Calculations on a Zn atom (bonded to 4 O at 1.96 to 2.06 Å) (the 3rd highest in coupling of 3 such) in a-GaZnO (Ga:Zn = 1:5) (melt-quench model no. 4, without defects) with LAK on r2SCAN geometries (remark: such values missed their lab check; a learned potential made the glass) yield a ⁶⁷Zn quadrupolar coupling constant C_Q of 12.7 MHz. With r²SCAN, we obtain for a Zn atom (bonded to 3 O; to 4 O without the defect; 2.19 Å from the defect) at an O vacancy (charge +2; the missing O was bonded to 1 Ga and 2 Zn; nearest metals Zn at 2.2 Å, Ga at 2.7 Å, Zn at 2.8 Å, Zn at 3.0 Å and Ga at 3.5 Å) in InGaZnO4 quenched into the amorphous state at 3 K ps⁻¹ (remark: such values missed their lab check; a learned potential made the glass; includes a lasting rearrangement of the glass) a ⁶⁷Zn quadrupolar coupling constant C_Q of 48.5 MHz and an electric field gradient asymmetry parameter of 0.44. With LAK on r2SCAN geometries, we obtain for a Zn atom (bonded to 4 O; to 5 O without the defect; 2.42 Å from the defect) at interstitial H (charge -1; as H on metal; nearest metals Zn at 1.6 Å, Zn at 2.2 Å, Zn at 2.4 Å, Zn at 2.8 Å and Ga at 2.8 Å) in a-GaZnO (Ga:Zn = 1:1) (remark: such values missed their lab check; a learned potential made the glass; usually not the lowest form at this charge; includes a lasting rearrangement of the glass) a ⁶⁷Zn quadrupolar coupling constant C_Q of 36.7 MHz. Calculations on a Zn atom (bonded to 5 O; 3.26 Å from the defect) at an O vacancy with one H 2.1 Å away (charge -1; as H on metal; the missing O was bonded to 1 In, 1 Ga and 1 Zn; the metals nearest to the vacant site are Zn at 1.5 Å, Ga at 1.6 Å, In at 2.4 Å, Ga at 3.1 Å and Zn at 3.3 Å) in amorphous In-Ga-Zn oxide (In:Ga:Zn = 1:3:2) with HSE06 on r2SCAN geometries (remark: such values missed their lab check; a learned potential made the glass; the structure isn't a minimum in HSE06; metals trap two of the electrons, and in HSE06 such forms are almost never as stable as charge +1) yield a ⁶⁷Zn quadrupolar coupling constant C_Q of 18.5 MHz. With HSE06 on r2SCAN geometries, we obtain for a Zn atom (bonded to 4 O; to 5 O without the defect; 2.44 Å from the defect) at interstitial H (charge +1; as a hydroxyl; nearest metals Zn at 2.4 Å, Zn at 2.5 Å, Zn at 2.5 Å, Zn at 2.6 Å and Zn at 2.6 Å) in amorphous In-Zn oxide (In:Zn = 1:5) (remark: such values missed their lab check; a learned potential made the glass; includes a lasting rearrangement of the glass) a ⁶⁷Zn quadrupolar coupling constant C_Q of 20.2 MHz. With HSE06 on r2SCAN geometries, we obtain for a Zn atom (bonded to 4 O; 3.53 Å from the defect) at an O vacancy (charge +2; the missing O was bonded to 1 Ga and 3 Zn; nearest metals Ga at 2.1 Å, Zn at 2.4 Å, Zn at 2.4 Å, Zn at 2.6 Å and Zn at 3.3 Å) in a-GaZnO (Ga:Zn = 1:2) (remark: such values missed their lab check; a learned potential made the glass; includes a lasting rearrangement of the glass) a ⁶⁷Zn quadrupolar coupling constant C_Q of 25.3 MHz. Calculations on a Zn atom (bonded to 4 O; 3.22 Å from the defect) at an O vacancy with one H 2.2 Å away (charge -1; as H on metal; the missing O was bonded to 1 In and 3 Zn; the metals nearest to the vacant site are Zn at 1.6 Å, In at 1.9 Å, Zn at 2.1 Å, Zn at 2.2 Å and Zn at 3.2 Å) in a-InZnO (In:Zn = 1:3) with HSE06 on r2SCAN geometries (remark: such values missed their lab check; a learned potential made the glass; the structure isn't a minimum in HSE06; it may ionize in a larger cell; metals trap two of the electrons, and in HSE06 such forms are almost never as stable as charge +1) yield a ⁶⁷Zn quadrupolar coupling constant C_Q of 24.0 MHz. Calculations on a Zn atom (bonded to 4 O; 3.66 Å from the defect) at an O vacancy holding two H (charge 0; as two H on metals; the missing O was bonded to 2 Ga and 1 Zn; nearest metals Ga at 1.7 Å, Ga at 1.9 Å, Zn at 2.0 Å, Ga at 3.0 Å and Ga at 3.2 Å) in a-GaZnO (Ga:Zn = 5:1) with HSE06 on r2SCAN geometries (remark: such values missed their lab check; a learned potential made the glass; the sign means little, as η is near 1) yield a ⁶⁷Zn quadrupolar coupling constant C_Q of -14.3 MHz. With r²SCAN, we obtain for a Zn atom (bonded to 5 O; 2.50 Å from the defect) at interstitial H (charge -1; as a hydroxyl; nearest metals Zn at 2.4 Å, Zn at 2.5 Å, In at 2.7 Å, In at 2.9 Å and In at 3.0 Å) in In-Ga-Zn oxide (amorphous, 2:1:2 metal atomic ratio) (remark: such values missed their lab check; a learned potential made the glass; it may ionize in a larger cell; metals trap two of the electrons, and in HSE06 such forms are almost never as stable as charge +1; includes a lasting rearrangement of the glass) a ⁶⁷Zn quadrupolar coupling constant C_Q of 20.5 MHz and an electric field gradient asymmetry parameter of 0.54. Calculations on a Zn atom (bonded to 4 O at 1.95 to 2.03 Å) in amorphous In-Ga-Zn oxide (In:Ga:Zn = 1:1:4) (defect-free, quenched sample 6) with r2SCAN with semicore states (remark: such values missed their lab check; a learned potential made the glass) yield a ⁶⁷Zn quadrupolar coupling constant C_Q of -6.3 MHz. Calculations on a Zn atom (bonded to 4 O; 3.02 Å from the defect) at interstitial H (charge +1; as a hydroxyl; nearest metals Zn at 2.4 Å, In at 2.7 Å, In at 2.7 Å, Zn at 2.9 Å and Zn at 3.0 Å) in In-Ga-Zn oxide (amorphous, 2:1:3 metal atomic ratio) with r²SCAN (remark: such values missed their lab check; a learned potential made the glass) yield a ⁶⁷Zn quadrupolar coupling constant C_Q of 32.0 MHz and an electric field gradient asymmetry parameter of 0.57. With r²SCAN, we obtain for a Zn atom (bonded to 4 O; 2.71 Å from the defect) at interstitial H (charge -1; as a hydroxyl; nearest metals Zn at 2.5 Å, Ga at 2.7 Å, In at 2.7 Å, Zn at 2.7 Å and In at 2.9 Å) in amorphous In-Ga-Zn oxide (In:Ga:Zn = 3:1:1) (remark: such values missed their lab check; a learned potential made the glass; it may ionize in a larger cell; metals trap two of the electrons, and in HSE06 such forms are almost never as stable as charge +1) a ⁶⁷Zn quadrupolar coupling constant C_Q of 19.8 MHz and an electric field gradient asymmetry parameter of 0.80.